DFT results

According to derived from AMSET without the carriers' screening of phonons (r2SCAN's bands fitted to HSE06's, with spin-orbit coupling), and from the phonons' Boltzmann equation (r2SCAN), orthorhombic RaNb₈O₁₄ [Pbam] has a maximum p-type thermoelectric figure of merit at 600 K (κL scaled from 300 K) of 0.057.

According to derived from AMSET without the carriers' screening of phonons (r2SCAN's bands fitted to HSE06's, with spin-orbit coupling), and from the phonons' Boltzmann equation (r2SCAN+rVV10), tetragonal Mg₂HgCdSe₄ [I4̄2m] has a maximum p-type thermoelectric figure of merit at 600 K (κL scaled from 300 K) of 0.368.